## niggliite (PtSn), (10-10) surface, sites: 2
the study of adsorption in the RPA (on RPBE's orbitals and structures) results
energy of H on one atom less that at its best other site, in the RPA: 0.32 eV
energy of CO on one atom less that at its best other site, in the RPA: -0.08 eV

## RuPt [R-3m], (0001) surface, sites: 2
the study of adsorption in the RPA (on RPBE's orbitals and structures) results
energy of H on one atom less that at its best other site, in the RPA: 0.09 eV
energy of CO on one atom less that at its best other site, in the RPA: -0.21 eV

## Ru2PdPt [P2/m], (001) surface, sites: 2
the study of adsorption in the RPA (on RPBE's orbitals and structures) results
energy of H on one atom less that at its best other site, in the RPA: 0.14 eV
energy of CO on one atom less that at its best other site, in the RPA: -0.14 eV

## PdGeSb [P2_1/c], (001) surface, sites: 2
the study of adsorption in the RPA (on RPBE's orbitals and structures) results
energy of H on one atom less that at its best other site, in the RPA: 0.00 eV

## Ni3GaGe2Si3 [Imm2], (101) surface, sites: 2
the study of adsorption in the RPA (on RPBE's orbitals and structures) results
energy of H on one atom less that at its best other site, in the RPA: -0.22 eV
energy of CO on one atom less that at its best other site, in the RPA: -0.17 eV

## NiPt2Si6 [Immm], (010) surface, sites: 2
the study of adsorption in the RPA (on RPBE's orbitals and structures) results
energy of H on one atom less that at its best other site, in the RPA: 0.07 eV
energy of CO on one atom less that at its best other site, in the RPA: -0.31 eV

## HfPd5Tl2 [I4/mmm], (001) surface, sites: 2
the study of adsorption in the RPA (on RPBE's orbitals and structures) results
energy of H on one atom less that at its best other site, in the RPA: 0.21 eV

## Li4MgPd4Al [Cmmm], (010) surface, sites: 2
the study of adsorption in the RPA (on RPBE's orbitals and structures) results
energy of H on one atom less that at its best other site, in the RPA: -0.33 eV
energy of CO on one atom less that at its best other site, in the RPA: 0.22 eV

## Pt3Ga2GeSi3 [Imm2], (101) surface, sites: 2
the study of adsorption in the RPA (on RPBE's orbitals and structures) results
energy of H on one atom less that at its best other site, in the RPA: -0.28 eV
energy of CO on one atom less that at its best other site, in the RPA: -0.11 eV